According to r²SCAN, the (110) face of tetragonal silicon disulfide (I-42d) (17.1 Å slab) has an E_vac − E_CBM of 4.2 eV.
According to GGA-PBE, the (100) surface of MgZnO2 (Pmn21) (5.0 Å film) has an E_vac − E_CBM of 3.5 eV.
At the GGA-PBEsol level, AlInGa6P4As4 (P1) shows an average bond length from Al to its 4 closest atoms of 2.413 Å.
According to GGA-PBEsol, Al3P2As (C222) has an arithmetic mean of the Voigt and Reuss shear moduli of 43.34 GPa and an E_VRH of 110.5 GPa.
At the GGA-PBEsol level, the (110) face of beta-yttrium disilicate (5.4 Å slab) shows an E_vac − E_CBM of 2.4 eV.
At the r²SCAN level, the (10-10) face of w-indium nitride (6.1 Å slab) shows a surface formation energy of 1.4 J/m².
According to r²SCAN, Se at the B position in NaPt3B (P6/mmm) (16.7% Se substitution) has a density of electronic states g(E) within roughly 0.4 eV on either side of the Fermi level of 0.283 states/eV per atom.
According to GGA-PBEsol, ordered GeS0.5Te0.5 (Pm) (ε_biaxial = -1%, strain plane (001) in the ordered-cell basis) has a lattice parameter along the a axis of 4.133 Å, a b of 3.924 Å and a unit-cell parameter c of 5.808 Å.
At the MACE-MPA-0 (machine-learned potential) level, a neutral Ta vacancy in TaWMo2 (Fm-3m) (32-atom simulation cell, with respect to the elemental phases) shows a formation enthalpy of 3.8 eV.
At the HSE level, a 2D form of molybdenum disulfide shows a theoretical largest spacing between adjacent energy levels near the Fermi level of 2.382 eV and a theoretical energy gap between occupied and unoccupied states of 2.382 eV.
At the DFT-LDA level, the (110) face of zinc-blende aluminum phosphide (F-43m) (5.8 Å slab) shows an E_vac − E_CBM of 5.3 eV.
At the GGA-PBE level, Zr2TiN3 (P-3m1) shows a density of electronic states g(E) within roughly 0.2 eV on either side of the Fermi level of 0.343 states/eV per atom.